[DFT-r2SCAN] BaPtGe2 (R-3m): density = 8.390 g/cm^3, mean nearest-neighbor separation = 2.769 Å, unit cell dimension a = 4.274 Å, c lattice constant = 17.93 Å, average distance from the Pt site to its 6 nearest neighbors = 2.589 Å